r2SCAN+rVV10 run on cesium magnesium chloride (P63/mmc) finished: density = 3.21 g/cm³, energy above competing phases = -27 meV/atom, cohesive energy = 3.64 eV/atom [lab value: density = 3.09 g/cm³ (hexagonal, CsNiCl3 type, single crystal, X-ray density)]
r²SCAN run on Re3B4 (P-3m1) finished: density = 14.46 g/cm³, energy above competing phases = -1 meV/atom, cohesive energy = 7.18 eV/atom, states at Fermi level = 0.28 per eV per atom
r²SCAN run on InSn2S4 (Cmmm) finished: density = 4.71 g/cm³, energy above competing phases = 58 meV/atom, cohesive energy = 3.49 eV/atom, states at Fermi level = 0.26 per eV per atom
r2SCAN+U run on AuTaWO6 (C2221) finished: density = 8.89 g/cm³, energy above competing phases = 61 meV/atom
r²SCAN run on Y3Pt (Pnma) finished: density = 6.84 g/cm³, energy above competing phases = -7 meV/atom, cohesive energy = 5.27 eV/atom, states at Fermi level = 0.97 per eV per atom
r2SCAN+rVV10 run on Hf3Ta6Ge2C7 (P3m1) finished: density = 13.16 g/cm³, cohesive energy = 8.10 eV/atom, states at Fermi level = 0.215 per eV per atom
r²SCAN run on Ac2Al9 (I4/mmm) finished: density = 4.82 g/cm³, energy above competing phases = 20 meV/atom, cohesive energy = 3.88 eV/atom, states at Fermi level = 0.43 per eV per atom
r2SCAN+rVV10 run on Ca2ZnN2 (I4/mmm) finished: density = 3.65 g/cm³, energy above competing phases = -113 meV/atom, cohesive energy = 4.05 eV/atom
r²SCAN run on CuInMo2O8 (P-1) finished: density = 4.20 g/cm³, energy above competing phases = 41 meV/atom, cohesive energy = 5.16 eV/atom
r2SCAN+rVV10 run on CaYSi2Te6 (P21) finished: density = 5.17 g/cm³, energy above competing phases = 83 meV/atom, cohesive energy = 3.90 eV/atom, states at Fermi level = 0.59 per eV per atom
r²SCAN run on Sn2Si5O12 (I-42m) finished: density = 2.64 g/cm³, energy above competing phases = 132 meV/atom, cohesive energy = 5.91 eV/atom
r²SCAN run on SrTiV2O8 (C2/m) finished: density = 3.52 g/cm³, energy above competing phases = 5 meV/atom, cohesive energy = 6.15 eV/atom